First-principles data

PBEsol on HSE06 geometries run on silicon, F–Zn defect pair (F_i–Zn_Si), charge +1, spin 1, about Cs symmetry, nucleus: Si with 4 Si at 2.34 to 2.36 Å, 3.68 Å from the atom with the most spin (remark: the ground state is unsure; not fully relaxed; sensitive to the k-mesh) finished: Voronoi spin population of the atom = 0.033 electrons
PBEsol on HSE06 geometries run on monoclinic hafnium oxide [P2_1/c], Ni replacing Hf (Ni_Hf), charge 0, spin 1, about C1 symmetry, nucleus: Hf with 7 O at 2.04 to 2.25 Å, 3.82 Å from the atom with the most spin (remark: the ground state is unsure; not a gapped ground state in this method) finished: Voronoi spin population of the atom = -0.008 electrons
HSE run on rutile tin dioxide [P4_2/mnm], Al replacing Sn (Al_Sn), charge 0, spin 1/2, about C2v symmetry, nucleus: Sn with 6 O at 2.06 to 2.11 Å, 4.8 Å from the atom with the most spin finished: Voronoi spin population of the atom = 0.000 electrons
r2SCAN on HSE06 geometries run on beta-silicon nitride [P6_3/m], vacancy–C defect pair (Va_N–C_Si), charge 0, spin 1/2, on the N site with 3 Si at a mean 1.73 Å, about Cs symmetry, nucleus: N with 1 C at 1.46 Å and 2 Si at 1.76 to 1.78 Å, 1.46 Å from the atom with the most spin, mean of 2 alike finished: Voronoi spin population of the atom = 0.049 electrons
PBEsol on HSE06 geometries run on alpha-quartz silica [P3_221], Fe interstitial (Fe_i), charge +1, spin 3/2, about C2 symmetry, nucleus: Fe with 4 O at 2.11 Å, part of the defect and with the most spin finished: Voronoi spin population of the atom = 2.874 electrons
r2SCAN on HSE06 geometries run on monoclinic zirconia [P2_1/c], vacant O site (Va_O), charge -1, spin 1/2, on the O site with 4 Zr at a mean 2.21 Å, about C1 symmetry, nucleus: Zr with 6 O at 2.03 to 2.32 Å, 3.31 Å from the atom with the most spin finished: Voronoi spin population of the atom = 0.082 electrons
DD-PBE0 on HSE06 geometries run on 4H-SiC [P63mc], As on Si's site next to N on C's site, 4H polytype, charge +1, spin 1/2, on the hexagonal site of C and the quasi-cubic site of Si, about Cs symmetry, nucleus: Si with 4 C at 1.86 to 1.89 Å, 3.02 Å from the atom with the most spin, mean of 2 alike finished: Voronoi spin population of the atom = 0.024 electrons
PBEsol on HSE06 geometries run on ordered Hf0.5Zr0.5O2 [Pc], N replacing O (N_O), polar orthorhombic phase, Hf and Zr in alternate (001) planes, charge 0, spin 1/2, on the O site with 2 Hf and 1 Zr at a mean 2.11 Å, about C1 symmetry, nucleus: Hf with 6 O at 2.04 to 2.24 Å and 1 N at 2.18 Å, 2.18 Å from the atom with the most spin (remark: this charge is never the stable one) finished: Voronoi spin population of the atom = -0.004 electrons
DD-PBE0 on HSE06 geometries run on aluminum nitride, Ge replacing N (Ge_N), charge +1, spin 1, about Cs symmetry, nucleus: Al with 4 N at 1.86 to 1.93 Å, 4.71 Å from the atom with the most spin, mean of 2 alike finished: Voronoi spin population of the atom = 0.008 electrons
HSE run on zinc-blende Si0.5Ge0.5 [F-43m], H interstitial (H_i), an ordered alloy, charge 0, spin 1/2, about C3v symmetry, nucleus: Si with 4 Ge at 2.40 to 2.41 Å and 1 H at 2.54 Å, 5.92 Å from the atom with the most spin, mean of 3 alike (remark: this charge is never the stable one; probably depends on the cell's size; sensitive to the k-mesh) finished: Voronoi spin population of the atom = 0.015 electrons, net p-electron spin within the atom's projector augmented-wave sphere = 0.007 electrons
r2SCAN on HSE06 geometries run on C [Fd-3m], vacancy of C next to interstitial H, charge 0, spin 3/2, about C3v symmetry, nucleus: C with 4 C at 1.49 to 1.55 Å, 1.49 Å from the atom with the most spin, mean of 3 alike (remark: a state with opposed spins is lower; not HSE06's ground state) finished: Voronoi spin population of the atom = 0.002 electrons
PBEsol on HSE06 geometries run on germanium, B–vacancy pair (Va_Ge–B_Ge), at the measured lattice, charge 0, spin 1/2, about Cs symmetry, nucleus: Ge with 3 Ge at 2.47 to 2.54 Å, 3.61 Å from the atom with the most spin, mean of 2 alike (remark: sensitive to the k-mesh) finished: Voronoi spin population of the atom = 0.029 electrons
r2SCAN on HSE06 geometries run on gallium phosphide, phosphorus–gallium divacancy (Va_P–Va_Ga), charge +1, spin 1/2, about Cs symmetry, nucleus: P with 4 Ga at 2.36 to 2.38 Å, 3.84 Å from the atom with the most spin finished: Voronoi spin population of the atom = 0.041 electrons
DD-PBE0 on HSE06 geometries run on hexagonal lanthanum oxide, oxygen–lanthanum divacancy (Va_O–Va_La), charge -2, spin 1/2, on the O site with 4 La at a mean 2.39 Å, about Cs symmetry, nucleus: La with 7 O at 2.35 to 2.71 Å, 3.95 Å from the atom with the most spin, mean of 2 alike finished: Voronoi spin population of the atom = 0.001 electrons